Relaxed structures from a DFT study of these cases:
- N on Si's site with added H near the interface of nitrided SiO2 on 4H-SiC(11-20)
- N on Si's site near the interface of nitrided SiO2 on 4H-SiC(11-20)

They can include metastable forms and reference structures, such as a clean host or a free molecule. Learned potentials proposed many of the starting structures, and made any amorphous part.

A periodic cell (C68H5N13O60Si106, charge +1, net moment 1 μB), relaxed in r2SCAN:
252
Lattice="10.6618 0 0 0 10.0772 0 0.2082 1.0451 27.3764" pbc="T T T"
Si 2.63 0.179 0.592
C 2.72 2.143 0.56
Si 0.945 2.896 0.632
Si 8.011 0.416 0.721
Si 9.945 5.399 0.68
Si 6.195 7.83 0.71
C 6.297 9.704 0.7
Si 6.264 2.87 0.783
Si 4.582 5.301 0.776
Si 0.928 7.854 0.772
N 7.849 2.166 0.913
N 6.206 4.622 0.903
N 0.87 4.657 0.858
N 4.619 7.053 0.909
N 10.002 7.149 0.905
N 0.999 9.617 0.851
C 0.036 2.144 2.134
C 8.927 4.684 2.129
C 3.611 9.675 2.129
Si 0.068 0.255 2.167
Si 5.369 0.28 2.196
C 5.342 2.163 2.249
Si 3.576 2.76 2.199
Si 8.907 2.794 2.176
C 3.576 4.658 2.222
Si 1.812 5.29 2.204
Si 7.158 5.302 2.2
C 1.866 7.17 2.227
C 7.196 7.189 2.161
Si 3.638 7.77 2.206
Si 8.971 7.816 2.182
C 8.955 9.717 2.159
Si 2.71 0.238 3.706
Si 8.061 0.267 3.732
C 2.687 2.137 3.729
Si 0.911 2.77 3.72
Si 9.813 5.302 3.728
Si 6.288 7.818 3.735
C 0.929 9.705 3.743
C 6.278 9.71 3.731
C 8.057 2.17 3.756
Si 6.264 2.786 3.763
C 0.926 4.663 3.753
C 6.277 4.68 3.767
Si 4.486 5.293 3.76
C 4.507 7.194 3.77
C 9.819 7.203 3.759
Si 0.947 7.813 3.755
Si 0.05 0.26 5.28
Si 5.385 0.261 5.267
C 0.042 2.154 5.28
C 5.374 2.156 5.295
Si 3.592 2.772 5.272
Si 8.931 2.782 5.29
C 3.595 4.662 5.295
C 8.93 4.672 5.283
Si 1.816 5.293 5.285
Si 7.155 5.305 5.295
C 1.828 7.191 5.296
C 7.162 7.199 5.29
Si 3.607 7.819 5.286
Si 8.937 7.821 5.291
C 3.604 9.707 5.266
C 8.935 9.709 5.284
Si 2.709 0.264 6.806
Si 8.044 0.265 6.819
C 2.707 2.157 6.826
C 8.04 2.159 6.838
Si 0.93 2.779 6.816
Si 6.263 2.786 6.824
C 0.931 4.667 6.831
C 6.266 4.676 6.842
Si 4.486 5.299 6.824
Si 9.819 5.301 6.822
C 4.487 7.196 6.835
C 9.819 7.196 6.84
Si 0.932 7.819 6.82
Si 6.265 7.824 6.819
C 0.934 9.708 6.831
C 6.265 9.711 6.815
Si 5.376 10.352 8.337
C 5.374 2.17 8.366
C 10.707 2.155 8.367
Si 3.596 2.785 8.362
Si 8.93 2.779 8.372
C 3.595 4.674 8.368
C 8.931 4.668 8.374
Si 1.815 5.3 8.36
Si 7.159 5.306 8.372
C 1.809 7.196 8.366
C 7.157 7.198 8.371
Si 3.587 7.828 8.35
Si 8.929 7.82 8.37
C 3.595 9.717 8.359
C 8.933 9.708 8.37
Si 10.707 10.34 8.368
C 2.707 2.168 9.924
C 8.038 2.156 9.923
Si 0.92 2.775 9.908
Si 6.267 2.796 9.895
C 0.93 4.666 9.908
C 6.276 4.694 9.929
Si 4.5 5.309 9.881
Si 9.805 5.291 9.917
C 4.496 7.204 9.891
C 9.78 7.187 9.94
Si 0.917 7.818 9.896
Si 6.261 7.842 9.884
C 0.929 9.707 9.928
C 6.267 9.719 9.867
Si 2.703 10.346 9.895
Si 8.048 10.339 9.903
C 5.385 2.174 11.431
C 3.642 4.712 11.444
Si 1.836 5.285 11.425
C 1.851 7.193 11.408
Si 3.607 7.849 11.372
C 3.601 9.718 11.444
Si 5.385 10.349 11.379
C 10.696 2.146 11.455
Si 8.902 2.75 11.481
Si 3.599 2.792 11.46
C 8.906 4.668 11.476
Si 7.127 5.338 11.495
Si 8.909 7.823 11.498
C 8.931 9.699 11.459
Si 10.707 10.322 11.483
C 7.015 7.284 11.563
C 6.061 8.001 12.552
N 4.668 7.294 12.892
C 6.236 9.52 12.876
C 2.679 2.161 13.041
Si 0.898 2.727 13.017
Si 6.263 2.765 12.993
C 0.959 4.633 12.976
Si 4.552 5.294 12.978
Si 9.861 5.278 12.978
C 9.894 7.165 12.992
Si 1.014 7.796 12.965
Si 8.054 10.217 13.031
Si 2.703 10.354 12.993
C 8.003 2.081 13.068
C 6.302 4.686 13.072
C 0.96 9.678 13.082
N 5.243 2.082 14.241
N 2.158 7.077 14.15
N 10.595 1.993 14.329
N 3.576 4.645 14.288
Si 5.363 10.392 14.331
Si 1.954 5.35 14.388
Si 3.68 7.839 14.411
N 9.036 9.551 14.38
C 3.664 9.671 14.449
Si 3.683 2.862 14.464
Si 9.056 7.791 14.544
Si 9.013 2.733 14.561
C 9.063 4.636 14.574
Si 7.306 5.312 14.581
Si 10.621 10.325 14.579
N 7.509 7.03 14.674
H 6.734 7.58 15.013
H 3.162 9.969 15.38
O 6.393 10.037 15.519
O 1.038 5.109 15.724
O 4.411 7.298 15.748
H 8.444 2.241 15.833
O 6.458 4.752 15.841
O 9.948 7.108 15.757
Si 10.101 5.473 15.935
O 3.154 2.538 15.976
O 0.491 9.886 16.078
O 4.149 4.67 17.149
Si 6.435 10.01 17.118
Si 5.743 4.986 17.259
Si 4.699 7.57 17.346
Si 3.324 3.304 17.42
O 9.594 5.019 17.396
O 5.176 9.095 17.55
O 7.811 9.34 17.563
O 6.403 1.419 17.689
O 5.88 6.529 17.715
Si 0.561 9.956 17.721
O 0.381 1.424 18.116
O 1.886 3.549 18.077
O 6.383 3.971 18.324
O 3.412 7.33 18.28
O 1.996 9.456 18.275
O 4.207 2.452 18.486
O 10.108 9.107 18.549
Si 5.814 2.509 18.712
Si 0.935 2.632 19.02
Si 9.888 4.99 18.991
Si 8.555 9.254 18.997
O 0.46 5.998 19.298
Si 2.795 8.458 19.28
O 10.308 3.5 19.448
O 7.904 7.991 19.759
O 8.627 5.474 19.887
O 8.286 10.555 19.93
O 4.046 9.164 20.017
O 6.279 2.22 20.206
O 1.806 2.131 20.274
O 1.843 7.843 20.435
Si 0.689 6.756 20.716
Si 8.453 6.848 20.755
Si 7.219 1.142 20.966
O 9.93 7.391 21.189
Si 4.591 9.696 21.446
O 6.178 10.07 21.463
O 3.748 0.958 21.73
Si 2.37 1.78 21.735
O 1.051 5.689 21.881
O 7.491 6.619 22.022
O 8.059 1.938 22.1
O 1.197 0.933 22.472
O 4.302 8.545 22.54
O 2.713 3.096 22.621
O 9.695 4.093 22.615
O 7.019 4.205 22.907
Si 8.338 3.258 23.014
Si 0.195 5.127 23.145
Si 6.858 5.779 23.278
O 5.322 6.285 23.55
Si 4.947 7.857 23.85
O 10.199 6.334 23.968
O 6.396 8.515 24.064
Si 1.039 10.819 24.072
Si 2.347 3.357 24.178
O 1.228 4.503 24.205
O 10.151 10.709 24.443
O 8.595 2.775 24.545
O 1.921 9.56 24.526
O 7.708 5.958 24.655
O 1.676 2.033 24.817
O 8.894 8.24 25.033
O 7.575 10.511 25.008
O 3.617 3.74 25.084
Si 9.111 6.641 25.104
O 4.018 8.202 25.146
Si 8.905 1.327 25.186
Si 7.443 8.923 25.196
Si 2.86 9.157 25.777
Si 4.045 4.002 26.615
O 9.541 6.124 26.579
O 6.925 8.403 26.632
O 3.395 10.485 26.619
O 9.167 1.332 26.777
O 5.598 3.486 26.834
H 0.408 3.63 26.776
O 4.11 5.63 26.845
O 1.89 8.366 26.807
H 5.966 11.094 27.184

A periodic cell (C68H5N13O60Si106, charge -1, net moment 1 μB), relaxed in r2SCAN:
252
Lattice="10.6618 0 0 0 10.0772 0 0.2082 1.0451 27.3764" pbc="T T T"
Si 2.627 0.173 0.599
C 2.715 2.136 0.56
Si 0.939 2.887 0.638
Si 8.007 0.409 0.731
Si 9.941 5.392 0.689
Si 6.191 7.823 0.716
C 6.294 9.697 0.702
Si 6.259 2.861 0.789
Si 4.578 5.293 0.779
Si 0.926 7.846 0.774
N 0.995 9.61 0.848
N 7.844 2.159 0.911
N 0.867 4.65 0.854
N 6.203 4.614 0.899
N 4.614 7.046 0.901
N 9.999 7.143 0.901
C 0.03 2.135 2.132
C 8.923 4.675 2.127
C 3.608 9.666 2.127
Si 0.065 0.245 2.173
Si 5.365 0.271 2.203
C 5.337 2.154 2.247
Si 3.572 2.752 2.205
Si 8.901 2.785 2.182
C 3.572 4.649 2.218
Si 1.808 5.28 2.208
Si 7.153 5.292 2.204
C 1.863 7.161 2.221
C 7.193 7.179 2.156
Si 3.635 7.76 2.208
Si 8.968 7.807 2.188
C 8.951 9.708 2.159
Si 2.707 0.228 3.713
Si 8.057 0.257 3.742
C 2.681 2.127 3.725
Si 0.906 2.76 3.727
C 0.922 4.654 3.749
Si 9.809 5.292 3.735
Si 6.285 7.808 3.74
C 0.925 9.696 3.74
C 6.273 9.7 3.729
C 8.052 2.16 3.753
Si 6.259 2.776 3.77
C 6.273 4.67 3.761
Si 4.482 5.283 3.765
C 4.503 7.184 3.762
C 9.816 7.193 3.755
Si 0.943 7.803 3.759
Si 0.046 0.249 5.289
Si 5.381 0.249 5.279
C 5.369 2.145 5.29
C 10.698 2.143 5.275
Si 3.586 2.76 5.279
Si 8.925 2.771 5.299
C 3.59 4.65 5.287
C 8.925 4.661 5.278
Si 1.812 5.282 5.291
Si 7.15 5.293 5.299
C 1.823 7.181 5.288
C 7.158 7.187 5.28
Si 3.603 7.807 5.289
Si 8.932 7.81 5.298
C 3.599 9.696 5.261
C 8.93 9.699 5.282
C 2.702 2.144 6.817
C 8.036 2.148 6.835
Si 0.926 2.767 6.824
Si 6.257 2.772 6.833
C 0.926 4.655 6.823
C 6.261 4.662 6.83
Si 4.481 5.287 6.828
Si 9.814 5.291 6.83
C 4.481 7.184 6.817
C 9.813 7.186 6.833
Si 0.926 7.808 6.827
Si 6.26 7.81 6.823
C 0.93 9.697 6.826
C 6.262 9.697 6.813
Si 2.706 10.328 6.816
Si 8.04 10.33 6.833
C 5.37 2.148 8.356
C 10.702 2.144 8.36
Si 3.593 2.769 8.368
Si 8.925 2.768 8.386
C 3.592 4.658 8.354
C 8.927 4.658 8.365
Si 1.812 5.289 8.365
Si 7.153 5.293 8.374
C 1.801 7.184 8.353
C 7.15 7.186 8.354
Si 3.583 7.812 8.351
Si 8.919 7.811 8.38
C 3.593 9.701 8.35
C 8.929 9.7 8.369
Si 5.375 10.332 8.358
Si 10.705 10.328 8.381
C 2.702 2.147 9.906
C 8.039 2.148 9.927
Si 0.924 2.765 9.911
Si 6.258 2.782 9.901
C 0.926 4.656 9.895
C 6.27 4.664 9.9
Si 4.493 5.292 9.89
Si 9.805 5.289 9.921
C 4.483 7.19 9.858
C 9.766 7.185 9.932
Si 0.906 7.806 9.902
Si 6.247 7.821 9.883
C 0.931 9.695 9.922
C 6.267 9.704 9.881
Si 2.711 10.33 9.909
Si 8.046 10.328 9.928
C 10.71 2.136 11.447
C 5.376 2.195 11.418
Si 3.598 2.784 11.45
C 3.621 4.666 11.419
Si 1.838 5.282 11.425
C 1.834 7.187 11.385
Si 3.607 7.822 11.39
C 3.614 9.716 11.435
Si 5.405 10.366 11.421
Si 8.925 2.76 11.492
C 8.926 4.657 11.461
Si 7.137 5.274 11.476
C 7.008 7.179 11.486
Si 8.888 7.814 11.519
C 8.933 9.7 11.468
Si 10.714 10.311 11.492
N 6.069 7.647 12.587
C 4.662 7.179 12.838
C 6.306 9.952 12.93
C 2.687 2.157 13.033
Si 0.914 2.73 13.015
Si 6.276 2.781 13.007
C 0.957 4.639 12.97
Si 4.535 5.28 12.969
Si 9.862 5.296 12.983
C 9.901 7.181 12.988
Si 1.019 7.796 12.963
Si 2.729 10.347 12.999
C 8.063 2.155 13.074
C 6.311 4.675 13.057
C 0.977 9.681 13.078
Si 8.081 10.308 13.055
H 6.606 7.56 13.506
N 2.149 7.103 14.144
N 10.625 2 14.332
N 5.234 2.199 14.292
N 3.543 4.641 14.293
Si 1.954 5.384 14.381
Si 3.734 7.831 14.382
N 9.048 9.582 14.382
Si 5.38 10.513 14.368
Si 3.662 2.897 14.466
Si 8.984 7.792 14.546
C 3.705 9.692 14.454
Si 9.052 2.777 14.563
C 9.088 4.655 14.583
Si 7.325 5.395 14.568
N 7.486 7.061 14.645
Si 10.626 10.327 14.568
H 3.177 9.977 15.374
O 6.378 10.183 15.589
O 1.043 5.143 15.727
H 8.482 2.264 15.83
O 6.51 4.743 15.835
O 9.94 7.148 15.764
O 4.284 7.307 15.825
Si 10.104 5.518 15.913
O 3.123 2.537 15.986
O 0.499 9.905 16.087
O 4.179 4.664 17.139
Si 5.777 4.99 17.225
Si 6.442 10.009 17.153
Si 3.341 3.314 17.404
O 9.626 5.056 17.402
Si 4.708 7.561 17.358
O 5.205 9.078 17.603
O 7.835 9.347 17.578
O 5.888 6.518 17.73
Si 0.576 9.969 17.712
O 6.437 1.376 17.841
O 0.416 1.438 18.133
O 1.919 3.583 18.102
O 6.397 3.978 18.324
O 2.002 9.445 18.277
O 3.469 7.326 18.384
O 4.215 2.466 18.494
O 10.129 9.148 18.591
Si 5.818 2.534 18.742
Si 0.962 2.657 19.015
Si 9.919 5.017 18.979
Si 8.569 9.289 19.004
O 0.489 6.023 19.323
Si 2.81 8.48 19.298
O 10.341 3.53 19.462
O 7.931 8.03 19.797
O 8.663 5.498 19.899
O 4.016 9.262 20.043
O 8.287 10.586 19.953
O 1.824 2.146 20.284
O 6.271 2.292 20.265
O 1.861 7.878 20.477
Si 0.714 6.782 20.733
Si 8.48 6.869 20.759
Si 7.217 1.185 20.969
O 9.952 7.402 21.225
Si 4.591 9.746 21.464
O 6.176 10.115 21.487
Si 2.368 1.807 21.745
O 3.754 0.998 21.82
O 1.075 5.714 21.91
O 7.511 6.63 22.029
O 8.074 1.954 22.121
O 1.188 0.958 22.479
O 4.312 8.567 22.538
O 2.68 3.134 22.631
O 9.706 4.115 22.64
O 7.028 4.22 22.924
Si 8.348 3.274 23.025
Si 0.205 5.154 23.159
Si 6.869 5.798 23.275
O 5.33 6.301 23.544
Si 4.95 7.872 23.842
O 10.204 6.361 23.981
O 6.399 8.529 24.067
Si 1.034 10.833 24.074
Si 2.334 3.375 24.192
O 1.223 4.529 24.239
O 10.147 10.716 24.449
O 1.918 9.574 24.526
O 8.602 2.79 24.561
O 7.708 5.98 24.66
O 1.663 2.048 24.826
O 8.896 8.258 25.046
O 7.571 10.524 25.01
O 3.615 3.739 25.088
Si 9.112 6.658 25.113
O 4.013 8.209 25.137
Si 8.903 1.337 25.194
Si 7.441 8.935 25.202
Si 2.856 9.162 25.775
Si 4.041 3.996 26.623
O 9.537 6.126 26.582
O 6.917 8.406 26.63
O 3.392 10.486 26.616
O 9.165 1.327 26.782
O 5.593 3.479 26.833
H 0.406 3.624 26.778
O 4.108 5.625 26.843
O 1.884 8.367 26.798
H 5.963 11.088 27.188

A periodic cell (C68H5N13O60Si106, charge -2), relaxed in r2SCAN:
252
Lattice="10.6618 0 0 0 10.0772 0 0.2082 1.0451 27.3764" pbc="T T T"
Si 2.635 0.171 0.599
C 2.721 2.133 0.557
Si 0.945 2.884 0.639
Si 8.013 0.405 0.728
Si 9.948 5.388 0.684
Si 6.196 7.819 0.708
C 6.3 9.693 0.693
Si 6.264 2.856 0.784
N 0.875 4.647 0.845
Si 4.586 5.289 0.778
Si 0.935 7.842 0.771
N 1.003 9.607 0.839
N 7.851 2.156 0.901
N 6.211 4.61 0.889
N 4.62 7.043 0.892
N 10.008 7.14 0.887
C 0.038 2.131 2.127
C 8.932 4.671 2.118
C 7.204 7.175 2.137
C 3.616 9.663 2.119
C 8.96 9.704 2.149
Si 0.074 0.241 2.171
Si 5.374 0.267 2.199
C 5.345 2.15 2.239
Si 3.58 2.749 2.206
Si 8.908 2.78 2.179
C 3.581 4.646 2.213
Si 1.816 5.276 2.206
Si 7.161 5.288 2.199
C 1.873 7.157 2.212
Si 3.644 7.756 2.206
Si 8.978 7.802 2.18
Si 2.716 0.224 3.714
Si 8.066 0.252 3.739
C 2.69 2.123 3.72
C 8.061 2.155 3.745
Si 0.915 2.756 3.728
C 0.933 4.649 3.743
Si 9.819 5.287 3.734
C 9.829 7.189 3.74
Si 6.297 7.803 3.729
C 0.935 9.691 3.732
C 6.283 9.696 3.718
Si 6.268 2.772 3.768
C 6.284 4.666 3.752
Si 4.493 5.279 3.766
C 4.515 7.181 3.753
Si 0.955 7.798 3.756
Si 0.056 0.244 5.288
Si 5.391 0.245 5.275
C 0.047 2.138 5.27
C 5.378 2.141 5.282
Si 3.598 2.758 5.282
Si 8.934 2.766 5.298
C 3.603 4.648 5.284
C 8.937 4.656 5.271
Si 1.825 5.279 5.292
Si 7.162 5.289 5.297
C 1.84 7.176 5.277
C 7.175 7.182 5.252
Si 3.619 7.802 5.29
Si 8.948 7.803 5.29
C 3.61 9.692 5.254
C 8.942 9.693 5.272
C 2.713 2.141 6.814
C 8.046 2.141 6.826
Si 0.936 2.764 6.826
Si 6.268 2.768 6.835
C 0.94 4.651 6.82
C 6.276 4.656 6.823
Si 4.5 5.287 6.833
Si 9.827 5.286 6.833
C 4.507 7.182 6.808
C 9.836 7.179 6.813
Si 0.949 7.801 6.827
Si 6.284 7.804 6.806
C 0.942 9.692 6.818
C 6.272 9.694 6.798
Si 2.718 10.324 6.818
Si 8.049 10.322 6.83
C 1.853 7.18 8.337
C 7.164 7.186 8.308
C 3.602 9.701 8.346
C 5.378 2.138 8.351
C 10.71 2.138 8.354
Si 3.607 2.773 8.37
Si 8.931 2.763 8.385
C 3.611 4.659 8.356
C 8.939 4.651 8.362
Si 1.835 5.286 8.368
Si 7.162 5.299 8.384
Si 3.626 7.808 8.362
Si 8.943 7.79 8.374
C 8.936 9.686 8.357
Si 5.386 10.319 8.355
Si 10.708 10.319 8.377
C 8.038 2.127 9.909
C 2.713 2.161 9.907
Si 0.929 2.763 9.912
Si 6.264 2.772 9.903
C 0.948 4.648 9.895
C 6.273 4.644 9.898
Si 4.517 5.304 9.904
Si 9.824 5.282 9.925
C 4.516 7.197 9.881
C 9.874 7.173 9.878
Si 0.963 7.797 9.886
Si 6.318 7.782 9.925
C 0.938 9.691 9.909
C 6.265 9.687 9.869
Si 2.706 10.34 9.901
Si 8.038 10.305 9.917
C 7.265 7.112 11.274
C 10.7 2.116 11.436
C 5.383 2.158 11.431
C 3.653 4.706 11.448
Si 1.857 5.282 11.432
Si 7.178 5.338 11.446
C 1.864 7.184 11.403
Si 3.633 7.842 11.426
Si 8.921 7.759 11.434
C 3.579 9.732 11.427
C 8.919 9.666 11.446
Si 5.369 10.328 11.4
Si 8.906 2.72 11.482
Si 3.607 2.804 11.461
C 8.937 4.603 11.457
Si 10.689 10.294 11.476
C 9.89 7.142 12.948
C 2.668 2.178 13.022
Si 0.892 2.724 13.002
Si 6.25 2.799 13.002
C 0.955 4.626 12.967
C 6.32 4.69 13.04
Si 9.855 5.26 12.962
Si 4.583 5.411 13.004
C 4.537 7.389 13.017
Si 0.981 7.771 12.96
C 6.119 9.649 12.965
Si 7.996 10.178 13.031
Si 2.68 10.367 12.99
C 7.986 2.057 13.055
C 0.939 9.664 13.054
N 5.673 8.293 13.447
H 6.455 7.748 13.897
N 1.988 7.111 14.243
N 10.589 1.962 14.305
N 5.206 2.204 14.282
N 3.544 4.696 14.289
Si 3.649 2.944 14.441
Si 1.92 5.382 14.393
N 9.006 9.518 14.364
Si 5.266 10.508 14.384
Si 9.008 2.709 14.534
Si 7.323 5.348 14.546
Si 8.988 7.72 14.511
Si 3.541 7.904 14.484
C 3.556 9.771 14.52
Si 10.578 10.291 14.53
C 9.073 4.586 14.56
N 7.512 6.988 14.685
H 2.988 10.166 15.368
O 6.316 10.196 15.578
O 1.025 5.043 15.737
O 9.955 7.079 15.734
H 8.455 2.205 15.813
O 6.49 4.697 15.819
Si 10.09 5.45 15.891
O 4.122 7.352 15.911
O 3.1 2.584 15.965
O 0.443 9.892 16.071
Si 6.419 10.018 17.137
O 4.165 4.691 17.153
Si 5.769 4.998 17.199
Si 3.329 3.336 17.386
O 9.612 5.013 17.398
Si 4.684 7.574 17.392
O 5.2 9.088 17.641
O 7.818 9.356 17.555
O 5.889 6.533 17.682
Si 0.553 9.947 17.685
O 6.443 1.386 17.83
O 0.439 1.416 18.137
O 1.916 3.587 18.115
O 1.975 9.385 18.235
O 6.38 3.998 18.323
O 4.208 2.468 18.462
O 3.517 7.317 18.5
O 10.107 9.145 18.585
Si 5.809 2.546 18.717
Si 0.971 2.643 19.015
Si 9.915 4.994 18.968
Si 8.545 9.282 18.98
O 0.474 6.015 19.32
Si 2.782 8.491 19.316
O 10.348 3.513 19.473
O 7.912 8.016 19.771
O 8.657 5.478 19.893
O 8.265 10.573 19.944
O 3.934 9.354 20.061
O 6.254 2.296 20.247
O 1.843 2.133 20.284
O 1.824 7.894 20.491
Si 0.691 6.78 20.726
Si 8.461 6.856 20.735
Si 7.199 1.189 20.949
O 9.926 7.393 21.217
Si 4.566 9.776 21.474
O 6.156 10.125 21.478
Si 2.365 1.822 21.756
O 3.759 1.029 21.895
O 1.061 5.716 21.906
O 7.491 6.622 22.008
O 8.06 1.959 22.102
O 1.18 0.97 22.478
O 4.305 8.565 22.52
O 2.649 3.162 22.631
O 9.695 4.116 22.636
O 7.016 4.219 22.921
Si 8.337 3.272 23.014
Si 0.192 5.158 23.155
Si 6.86 5.799 23.264
O 5.321 6.302 23.535
Si 4.946 7.876 23.827
O 10.19 6.368 23.969
O 6.396 8.531 24.045
Si 1.029 10.839 24.072
Si 2.318 3.389 24.197
O 1.204 4.54 24.247
O 10.14 10.715 24.439
O 8.593 2.785 24.547
O 1.917 9.583 24.521
O 7.701 5.984 24.648
O 1.651 2.056 24.824
O 8.888 8.261 25.038
O 7.563 10.525 24.994
O 3.605 3.746 25.087
Si 9.104 6.661 25.109
O 4.012 8.216 25.121
Si 8.896 1.335 25.186
Si 7.432 8.936 25.189
Si 2.858 9.168 25.77
Si 4.043 3.995 26.623
O 9.538 6.126 26.572
O 6.902 8.406 26.61
O 3.398 10.491 26.606
O 9.162 1.323 26.77
O 5.597 3.478 26.824
H 0.414 3.621 26.775
O 4.113 5.625 26.837
O 1.89 8.367 26.787
H 5.97 11.087 27.18
